Computed values

Task: estimate the HSE result for cubic CdSe (110) on top of InAs (110).
Answer: valence band discontinuity ΔE<sub>v</sub> (positive if higher in CdSe) -0.84 eV

Q: What does r2SCAN+rVV10 give for Cs<sub>2</sub>P<sub>3</sub> (001) with a ThIr<sub>5</sub> (11-21) overlayer?
A: The minimum interfacial distance is 2.25 Å and the interface dipole potential is 3.75 eV.

Q: What does HSE06 with spin–orbit coupling give for Si0.15625Ge0.84375/Ge on Ge(001)?
A: The conduction band discontinuity ΔE<sub>c</sub> (positive if higher in Ge) is -0.029 eV, the valence band discontinuity ΔE<sub>v</sub> (positive if higher in Si<sub>0.15625</sub>Ge<sub>0.84375</sub>) is -0.099 eV, the theoretical energy gap of Si<sub>0.15625</sub>Ge<sub>0.84375</sub> is 0.844 eV and the theoretical energy gap of Ge is 0.716 eV.

Q: What does r2SCAN+rVV10 give for the monolayer arsenene/NbC (100) interface?
A: The unrelaxed work of separation W<sub>sep</sub> is 0.857 J/m2, the out-of-plane spacing between the 2D layer and the electrode is 2.799 Å, the contact work function is 3.721 eV and the vacuum level with the sheet relative to that without it is 0.190 eV.

Q: What does HSE give for H_i at the Si<sub>0.5</sub>Ge<sub>0.5</sub>/Si(001) heterointerface (1.69×10¹⁴ per cm²) (remark: the alloy is an ordered stand-in)?
A: The energy of an interstitial in bulk Si relative to the main interface site is 0.00 eV, the energy difference, interfacial interstitial minus principal interface site is 0.00 eV and the E(interstitial in Si<sub>0.5</sub>Ge<sub>0.5</sub> bulk) − E(main interface site) is 0.10 eV.

Q: What does r2SCAN+rVV10 give for tetragonal YSi<sub>2</sub> (001) with a TiW (100) [bcc (100)] overlayer?
A: The separation work is 4.06 J/m2, the minimum interfacial distance is 2.44 Å and the contact potential difference is -0.59 eV.

Task: estimate the r²SCAN result for the InAlP<sub>2</sub> (001)/WGe<sub>2</sub> interface.
Answer: specific interface energy γ<sub>i</sub> 1.27 J/m2

Task: estimate the r2SCAN+rVV10 with HSE06 band edges result for wurtzite-type AlN (11−20) with an Ir (001) overlayer.
Answer: n-SBH 3.32 eV

Q: What does r2SCAN+rVV10 give for bixbyite-type Y<sub>2</sub>O<sub>3</sub> (110) with a CuAu (101) overlayer?
A: The vertical distance across the interface is 2.29 Å.

Q: What does r2SCAN+rVV10 with HSE06 band edges give for TaBO<sub>4</sub> (110) on top of BaSiO<sub>3</sub> (001)?
A: The valence band discontinuity ΔE<sub>v</sub> (positive if higher in TaBO<sub>4</sub>) is -0.70 eV and the conduction band discontinuity ΔE<sub>c</sub> (positive if higher in TaBO<sub>4</sub>) is -1.86 eV.

Task: estimate the r2SCAN+rVV10 result for tetragonal ZrO<sub>2</sub> (100) with a ThGe (100) overlayer (remark: this method failed a lab check: work of separation).
Answer: separation work 1.44 J/m2

Task: estimate the r²SCAN result for Ti2Pd3 on InAlAs2(110).
Answer: specific interface energy γ<sub>i</sub> 0.60 J/m2

Task: estimate the r2SCAN+rVV10 with HSE06 band edges result for the monolayer GeSe/PtTe interface (remark: this method failed a lab check: a barrier's change between two contacts, against spectra).
Answer: n-SBH 1.424 eV and p-SBH 0.446 eV

Task: estimate the r2SCAN+rVV10 with HSE06 band edges result for FeAs<sub>2</sub> (010) on top of Bi<sub>2</sub>Al<sub>4</sub>O<sub>9</sub> (010).
Answer: valence band discontinuity ΔE<sub>v</sub> (positive if higher in FeAs<sub>2</sub>) 1.45 eV and conduction band discontinuity ΔE<sub>c</sub> (positive if higher in FeAs<sub>2</sub>) -1.08 eV

Task: estimate the r2SCAN+rVV10 result for cubic CdSe (100) with a VN (100) overlayer (remark: this method failed a lab check: work of separation).
Answer: separation work 0.53 J/m2

Task: estimate the r2SCAN with HSE06 band edges result for a Nb<sub>3</sub>Tl/a-SiO<sub>2</sub> gate stack (remark: a learned potential made the glass; doubtful).
Answer: p-SBH 5.195 eV